Calculated properties

With r2SCAN+rVV10, we obtain for S2 W1 (P6$_3$/mmc) (2H structure, tensile strain applied along [10-10], other strain components free to relax) a transverse strain ε$_⊥$ orthogonal to [-12-10] and the load under an applied tensile strain of 30% of -4.3 %. Calculations on a Ga atom (with a share of the trapped electrons; neighbours O at 1.86, 1.92 and 1.99 Å; nearest metal Ga at 2.47 Å; 1.73 Å from the defect) at an O vacancy (charge 0; the missing O was bonded to 3 Ga; nearest metals Ga at 1.5 Å, Ga at 1.7 Å, Ga at 2.5 Å, Ga at 3.3 Å and Ga at 3.5 Å) in amorphous In-Ga-Zn oxide (In:Ga:Zn = 1:4:1) with DFT (r2SCAN) (remark: a learned potential made the glass) yield a change in atomic-sphere s occupancy Δn$_s$ (same atom, with the defect minus without) of 0.10. With DFT (r2SCAN), we obtain for an ordered alloy with Sb on 1 of 8 P sites in In1 P1 (F-43m) (neutral In$_8$P$_7$Sb supercell, space group F-43m, uniaxial tension along [111], all other stress components relaxed) a true tensile stress at 15% strain of 11.2 GPa, a true tensile stress at 17.5% strain of 11.0 GPa and a true tensile stress at 20% strain of 7.44 GPa. Calculations on the reaction Al(CH3)3(g) → Al(CH3)2* + CH3* (dissociative adsorption) at the two atoms of one dimer (bare Ge and bare Ge) on otherwise H-covered Ge(001)-2×1 (2.56 nm² cell) with r2SCAN+rVV10 (remark: this method missed its lab check on barriers; no saddle was found; the barrier from the intact adsorbed state is unknown) yield an activation energy relative to the initial point of the path of 0.00 eV. Calculations on the reaction Ru(CO)4* → Ru(CO)3* + CO* on Ru(0001) precovered with 3.9 CO per nm² (1.02 nm² cell) with harmonic transition-state theory on RPBE//rev-vdW-DF2 (remark: a ligand is bound by another atom than usual; an adsorbed state may be short-lived; the barrier may be far too high, as the top wasn't joined to the reactant; no saddle, as the path falls straight to the products; may be too fast, as any rise to the separated fragments isn't counted) yield a log10(k$_1$/s⁻¹), forward step, T = 200 °C of 13.0, a log10(k$_1$/s⁻¹), forward step, T = 300 °C of 13.1 and a log10(k$_1$/s⁻¹), forward step, T = 400 °C of 13.1. Calculations on magnesium- and hafnium-codoped wurtzite GaN, with 8.33% and 8.33% of cation sites occupied, respectively (Ga$_{40}$Mg$_4$Hf$_4$N$_{48}$ SQS (one configuration), (0001) film strained biaxially by +2%, homogeneous +P to -P or reverse switching through the layered hexagonal structure) with r2SCAN+rVV10 (remark: not checked against measurements) yield a polarization reversal barrier of 342.7 meV per formula unit, a total energy change on polarization reversal with the dopant configuration frozen of 2.1 meV per formula unit and a c-axis spontaneous polarization, half the polarization change on switching of 118.0 μC cm⁻². With HSE06 on r2SCAN geometries, we obtain for a Zn atom (with a share of the trapped electrons; neighbours O at 1.99, 2.00 and 2.44 Å; nearest metal Zn at 2.41 Å; 1.46 Å from the defect) at an O vacancy with one H 2.9 Å away (charge -1; as H on metal; the missing O was bonded to 1 In and 3 Zn; the metals nearest to the vacant site are Zn at 1.5 Å, Zn at 1.6 Å, Zn at 1.9 Å, In at 2.7 Å and In at 2.9 Å) in amorphous In-Zn-O with In:Zn = 1:2 (remark: such values missed their lab check; a learned potential made the glass; metals trap two of the electrons, and in HSE06 such forms are almost never as stable as charge +1) an electric quadrupole interaction constant C_Q(⁶⁷Zn) of 31.8 MHz and a η (EFG) of 0.72. Calculations on the W$_\text{Ga}$ defect in Ga1 In1 O4 Zn1 (P2/m) (Ga and Zn ordered in rows, charge +1, spin 1, about Cs symmetry, nucleus: In with 6 O at 2.14 to 2.23 Å, 3.69 Å from the atom with the most spin, mean of 2 alike) with r2SCAN on HSE06 geometries yield an e²Qq/h of ¹¹⁵In of 145 MHz and an atomic spin population (Voronoi partitioning) of 0.009 electrons. With DFT (r2SCAN), we obtain for Fe on Al's site in Al7BN8 (Cm) (an ordered alloy, on the 4b site with 4 N neighbours at a mean 1.90 Å) a shortest Fe–N separation, defect charge -1 of 2.01 angstrom, a displacement of Fe from the lattice site in charge state -1 of 0.10 angstrom, a shortest Fe–N separation, defect charge -2 of 2.00 angstrom and a displacement of Fe from the lattice site in charge state -2 of 0.38 angstrom. With hybrid DFT (HSE06), we obtain for the C$_\text{O}$ defect in α-Al$_2$O$_3$ (total spin moment of 1 μB in the +5 charge state and 0 μB in the +4 charge state, with a metastable structure in the +4 charge state) (remark: it has rearranged away from the named sites; one charge is never the lowest (negative U); the same atoms are lower as another defect; an unsure charge correction; such values missed their lab check) a structural relaxation energy of the q = +5 state from the atomic positions of the q = +4 state of 1.95 eV, a HR factor, q = +5, starting at the q = +4 geometry of 36, an effective phonon frequency ħΩ for charge state +5 in the +5/+4 configuration coordinate diagram of 49 meV, a structural relaxation energy of the q = +4 state from the atomic positions of the q = +5 state of 2.33 eV, a HR factor, q = +4, starting at the q = +5 geometry of 35 and an effective phonon frequency ħΩ for charge state +4 in the +5/+4 configuration coordinate diagram of 62 meV. With r2SCAN with half a core hole, we obtain for an O atom (neighbours Ga at 1.83 Å (which has 4 O), Zn at 1.89 Å (4 O), In at 2.08 Å (5 O)) in amorphous In-Ga-Zn oxide (In:Ga:Zn = 1:2:1) (defect-free, quenched sample 6, 1 eV broadening, energy scale calibrated to ZnO's measured peak) (remark: such values missed their lab check; a learned potential made the glass) an O K-edge absorption onset at a cross section of 0.25 Mb of 531.91 eV, an E$_{centroid}$ (O K-edge XAS, 528–548 eV) of 538.85 eV and a position of the only O K-edge absorption peak of 537.0 eV. Calculations on the Be$_\text{Al}$-Sc$_\text{Al}$ complex in 2H-AlN (q = -1) with DFT (r2SCAN) (remark: such values missed their lab check, which had only other elements) yield a mean initial-state Al 2p binding energy shift of 4 atoms at 2.7 Å from the defect centre, relative to the pristine crystal of -0.60 eV, a mean initial-state Al 2p binding energy shift of 2 atoms at 4.0 Å from the defect centre, relative to the pristine crystal of -0.54 eV and an initial-state Al 2p core-level binding energy shift relative to the pristine crystal for an atom 4.3 Å from the defect center of -0.55 eV. Calculations on the gas-phase protolysis Al(CH3CH(CH3)O)(CH3)Cl + HCl → Al(CH3CH(CH3)O)Cl2 + CH4 with transition-state theory with Eckart tunneling on ωB97M-V//ωB97X-D3(BJ) (remark: this method missed its lab check on rates) yield a log10 of the fraction of collisions leading to reaction at 100 °C (high-pressure limit) of -6.9, a log10 of the fraction of collisions leading to reaction at 200 °C (high-pressure limit) of -6.4, a log10 of the fraction of collisions leading to reaction at 300 °C (high-pressure limit) of -6.0 and a log10 of the fraction of collisions leading to reaction at 400 °C (high-pressure limit) of -5.7. With hybrid DFT (HSE06), we obtain for the Zn$_\text{Mg}$ defect in periclase (MgO) (charge +1, spin 1/2, about D2h symmetry, nucleus: Mg with 6 O at 2.07 to 2.13 Å, 2.13 Å from the atom with the most spin, mean of 4 alike) an atomic spin population (Voronoi partitioning) of -0.003 electrons and an atomic p spin population ρ$_p$ (PAW sphere) of -0.001 electrons. With PBE0-D3(BJ)//ωB97X-D3(BJ), we obtain for the gas-phase protolysis WBr5 + CH3CH(CH3)OH → W(CH3CH(CH3)O)Br4 + HBr (remark: the same calculation in ωB97M-V missed its lab check on activation energies; strong spin-orbit coupling is left out) an activation enthalpy ΔH‡ at 298 K for the doublet pathway from isolated reactants of -16.6 kJ mol⁻¹. With hybrid DFT (HSE06), we obtain for the Fe$_\text{Ga}$-S$_\text{N}$ complex in α-GaN (lowest formation energy configuration for each q) (remark: not checked against measurements) a ΔE$_f$ (q = 0) at a hydrostatic volume change ΔV/V$_0$ = -1.5% of 262 meV, a ΔE$_f$ (q = 0) at a hydrostatic volume change ΔV/V$_0$ = +1.5% of -257 meV, a change in defect formation energy at -2% biaxial strain in the (001) plane for charge state 0 of 570 meV, a change in defect formation energy at +2% biaxial strain in the (001) plane for charge state 0 of -574 meV, a ΔE$_{form}$ (-1% strain, uniaxial stress ∥ [100], q = 0, most stable orientation) of 89 meV and a ΔE$_{form}$ (+1% strain, uniaxial stress ∥ [100], q = 0, most stable orientation) of -107 meV. Calculations on the reaction Se-Se + CH3OH → Se-OCH3 + H-Se of one molecule with one Se-Se bond in amorphous GeSe2 (at the bond with the lowest transition state found) with rev-vdW-DF2 on r2SCAN+rVV10 geometries (remark: barely checked against measurements; a learned potential made the glass; probably about 0.2 eV too low, to judge by coupled cluster on molecules; a higher saddle may lie on the way) yield an E$_{TS}$ − E(lowest state of the molecule beside the bond) of 1.57 eV. Calculations on the bimolecular gas-phase exchange MoOCl$_4$ + GeH$_4$ → MoH(O)Cl$_3$ + GeH$_3$Cl with ωB97M-V//ωB97X-D3(BJ) (remark: not checked against measurements) yield a 298 K reaction enthalpy of -25.5 kJ mol⁻¹, a molar Gibbs energy change on reaction at 100 °C and a pressure of 1 bar of -37.6 kJ mol⁻¹, a molar Gibbs energy change on reaction at 200 °C and a pressure of 1 bar of -40.9 kJ mol⁻¹, a molar Gibbs energy change on reaction at 300 °C and a pressure of 1 bar of -44.3 kJ mol⁻¹ and a molar Gibbs energy change on reaction at 400 °C and a pressure of 1 bar of -47.6 kJ mol⁻¹. Calculations on a surface Pt atom (bonded to 9 Pt, and to Cl of the adsorbate; level with the adsorbate-free surface's top heavy atom; one of 3 alike) beside the adsorbed product of the step SiCl4 → SiCl3* + Cl* on pristine Pt(111) (adsorption density 0.94 nm⁻²) with RPBE ΔSCF on r2SCAN+rVV10 geometries (remark: its lab check passed, but had no case like this; the program warned about the relaxation's electronic state; the product may have lower forms) yield a Pt 4f7/2 binding energy (referenced to the Fermi level, calibrated to one measured line) of 70.92 eV and a XPS chemical shift of Pt 4f7/2 from the substrate component of -0.14 eV. Calculations on [Ga(NO$_3$)$_3$(H$_2$O)$_3$] (solvent: water) (octahedral, singlet, ligand bound by 3 O; ligand, in any protonation state: nitrate) with B3LYP-D4/C-PCM with no outer waters yield a d(O–H) of the most positively charged hydrogen of 0.974 angstrom, a zero-point energy of 331.2 kJ mol⁻¹ and a co-ordination number of the gallium centre of 6. Calculations on Al_3 on W(110)-(2×1)-O (0.5 ML, threefold hollow sites) (minimum-energy geometry found, adsorbate–surface reaction allowed) with r2SCAN+rVV10 (remark: it reacts with the surface, and a lower structure may well be missing) yield a min. d(Al–Al), intracluster of 2.61 angstrom, a shortest bond length to surface O of 1.69 angstrom, a net atomic charge summed over the cluster, Bader method of 5.72 e, a m$_s$ of the cluster (Hirshfeld, net) of 0.0 μ_B and a cluster–substrate binding energy excluding the relaxation of the detached cluster (positive = bound) of 8.90 eV. Calculations on diffusion of interstitial S in Ni2 Si1 (Pnma) with r2SCAN+rVV10 on rescaled r2SCAN geometries (remark: not checked against measurements; the small cell strains the interstitial, raising its energy; the small cell strains the saddle, raising its energy; an unconverged hop may be higher) yield a diffusion barrier along [010] without ZPE correction of 0.16 eV and an activation energy for migration parallel to [010] including r2SCAN zero-point energy of 0.15 eV. Calculations on the aqueous cleavage of the Ti-O bond of Ti(OH)2F-OTi(OH)3 (a cluster model of TiO2) by H3PO4 (3 further explicit waters, etchant at 1 mol/L, a path on which the metal first binds the new group) with r2SCAN-D4/SMD//B3LYP-D4 (remark: this method missed its lab check; the vibrations don't confirm a saddle; the metal has fewer neighbors than in many solids, so may react far more easily than its film; the metal may hold too few waters; ωB97M-V's barriers on metals are below measured ones; forms with a further bridge, which can be much lower, were left out) yield a largest free energy barrier at 25 °C measured from the reactants or any preceding minimum of 46.1 kJ mol⁻¹ and a lg(k/s⁻¹) per bond from Eyring theory at 25 °C and c(etchant) = 1 mol/L of 4.7. Calculations on an O atom (bonded to 1 In and 2 Ga at 1.81 to 2.15 Å) in amorphous In-Ga-O with In:Ga = 1:5 (quenched structure 6, no defects) with r2SCAN with semicore states (remark: such values missed their lab check; a learned potential made the glass) yield an electric quadrupole coupling constant C_Q of the O-17 nucleus of 4.33 MHz. Calculations on an In atom (bonded to 5 O; 3.99 Å from the defect) at an O vacancy (charge +2; the missing O was bonded to 1 In and 3 Zn; nearest metals Zn at 1.9 Å, Zn at 2.4 Å, Zn at 2.4 Å, In at 2.6 Å and Zn at 3.1 Å) in amorphous multicomponent oxide with In, Ga and Zn cations in a mole ratio of 2:1:2 with HSE06 on r2SCAN geometries (remark: such values missed their lab check, which had only other elements; a learned potential made the glass) yield a C_Q(¹¹⁵In) of 394 MHz. Calculations on the In$_\text{Sn}$-Sb$_\text{Sn}$ complex in cassiterite (SnO$_2$) (charge +1, spin 1/2, about Cs symmetry, nucleus: Sn with 6 O at 1.99 to 2.15 Å, 2.15 Å from the atom with the most spin) with PBEsol on HSE06 geometries yield an atomic spin population (Voronoi partitioning) of -0.005 electrons. With r2SCAN+rVV10, we obtain for the etch step CH2F2(g) → CH2F (on 1 O and 1 Zr) + F (on 2 Zr), with the surface's Zr-O parted (CH2F2 breaking its C-F bond) on bare (001) surface of monoclinic ZrO$_2$ (surface area of 1.07 nm² per cell) (remark: not checked against measurements; the surface is metastable, as it has a lower form) an activation energy from the adsorbed state of 1.14 eV, an E$_{TS}$ − E$_{separated}$ reactants of 0.35 eV and a barrier height for the reverse reaction of 3.76 eV. Calculations on a single sodium adatom supported on monolayer PtSe$_2$ in the 1T phase with r2SCAN+rVV10 (remark: this method missed its lab check on metal adatoms; may depend on the cell and k-mesh) yield an energy of adsorption from the free atom (negative for stable adsorption) of -1.778 eV. With DFT (LDA), we obtain for Mg-substituted polar orthorhombic Hf$_{0.75}$Zr$_{0.25}$O$_2$ with Mg on 3.12% of cation sites and 1.56% of the O sites vacant to compensate it (fully relaxed (zero stress), one Hf$_{23}$Zr$_8$MgO$_{63}$ SQS realization, single ferroelectric domain, Voigt axes 1 ∥ long lattice vector and 3 ∥ P counted from fluorite) (remark: not checked against measurements) a piezoelectric coefficient e$_{33}$ of -1.39 C/m², a piezoelectric coefficient e$_{31}$ of -1.05 C/m², a piezoelectric coefficient e$_{32}$ of -1.39 C/m², a piezoelectric coefficient e$_{15}$ of -0.15 C/m² and a piezoelectric coefficient e$_{24}$ of 0.71 C/m². Calculations on an O atom (bonded to 2 In and 2 Ga; 3.36 Å from the defect) at an O vacancy (charge 0; the missing O was bonded to 1 In, 1 Ga and 2 Zn; nearest metals Ga at 1.3 Å, Zn at 1.8 Å, Zn at 1.9 Å, In at 2.4 Å and In at 3.3 Å) in amorphous In-Ga-Zn oxide (In:Ga:Zn = 2:3:1) with DFT (r2SCAN) (remark: not checked against measurements; a learned potential made the glass; with the core hole its sign may differ) yield an initial-state chemical shift of the O 1s binding energy from its mean in the defect-free film of 0.64 eV and an initial-state chemical shift of the O 1s XPS binding energy from the same atom's defect-free value of -0.18 eV. With DFT (r2SCAN), we obtain for the Ga$_\text{Ni}$ defect in Ni1 Si2 (Fm-3m) (chemical-potential range limited by precipitation of the pure elements or by vacancies forming spontaneously, without other compounds as competing phases) (remark: not checked against measurements) a solution energy of Ga under Ni-rich conditions, relative to bulk Ga of 3.02 eV and a solution energy of Ga under Si-rich conditions, relative to bulk Ga of 2.69 eV. With PBE0-D3(BJ)/SMD//B3LYP-D4 with no outer waters and a literature proton hydration energy, we obtain for aqueous H⁺ dissociation ([Hg(SO$_4$)(H$_2$O)$_5$] = [Hg(SO$_4$)(OH)(H$_2$O)$_2$]⁻ + 2 H$_2$O + H⁺) (ligand, in any protonation state: sulfate) (remark: the same calculation in ωB97M-V/SMD missed its lab check; the method's mean absolute error on like measurements is 4.1 log units) a pKa value at 25 °C of -1.6.